Computed values

r2SCAN gives rhombohedral Ru4Ba5O15 in R-3m a site magnetic moment (max.) of 1.30 μB and a spontaneous magnetization of 0.00 T.
r2SCAN predicts that cubic NiMg in Fd-3m (remark: the magnetic order is undecided) has a site magnetic moment (max.) of 0.23 μB, a spontaneous magnetization of 0.00 T, a Fermi-level spin polarization magnitude of 0.00 % and an energy by which FM order is favored over the best competing order of 0.0 meV per magnetic atom.
r²SCAN+rVV10 gives Th5Bi3 in P63/mcm (remark: the magnetic order is undecided) a site magnetic moment (max.) of 0.15 μB, a spontaneous magnetization of 0.06 T, a Fermi-level spin polarization magnitude of 30 % and an energy by which FM order is favored over the best competing order of 3 meV per magnetic atom.
r²SCAN+rVV10 predicts that MnIn17Ga18As35Se in Pm has a site magnetic moment (max.) of 4.17 μB and an energy by which FM order is favored over the best competing order of -3 meV per magnetic atom.
r²SCAN+U predicts that orthorhombic VMg3O4 in Cmmm has a site magnetic moment (max.) of 2.20 μB, a spontaneous magnetization of 0.00 T and an energy by which FM order is favored over the best competing order of -139 meV per magnetic atom.
r²SCAN+rVV10 gives trigonal Ba5K2S2 in P-3m1 a site magnetic moment (max.) of 0.05 μB, a spontaneous magnetization of 0.03 T and a Fermi-level spin polarization magnitude of 1 %.
r2SCAN gives Ca8Al3 in C2/m (remark: the magnetic order is undecided) a site magnetic moment (max.) of 0.08 μB, a spontaneous magnetization of 0.02 T and a Fermi-level spin polarization magnitude of 39 %.
r2SCAN gives rhombohedral ZrSc3N in R-3m (remark: the magnetic order is undecided) a site magnetic moment (max.) of 0.51 μB, a spontaneous magnetization of 0.00 T, a Fermi-level spin polarization magnitude of 0.00 % and an energy by which FM order is favored over the best competing order of 0.0 meV per magnetic atom.